Calculated properties

1. adsorbate-free Cu(111), surface Cu atom (bonded to 9 Cu, and to Mo of the adsorbate; 0.2 Å below the adsorbate-free surface's top heavy atom) beside the adsorbed product of the step MoCl5 → MoCl4* + Cl*, coverage 1.14 per nm²: RPBE ΔSCF on r²SCAN+rVV10 geometries (remark: its lab check passed, but had no case like this; the product may have lower forms) Fermi-referenced Cu 2p3/2 XPS binding energy calibrated to a single measured peak 932.95 eV, Cu 2p3/2 relative binding energy (substrate line set to zero) 0.14 eV